bixbyite In2O3 (space group Ia-3, #206), cobalt dopant on an indium site (Co_In), charge -1, spin 3/2, on the In site with 6 O at a mean 2.19 Å, about C2 symmetry, nucleus: Co with 6 O at 2.09 to 2.24 Å, part of the defect and with the most spin by PBEsol on HSE06 geometries (remark: not checked against measurements) -> ⁵⁹Co nuclear quadrupole coupling constant 51.6 MHz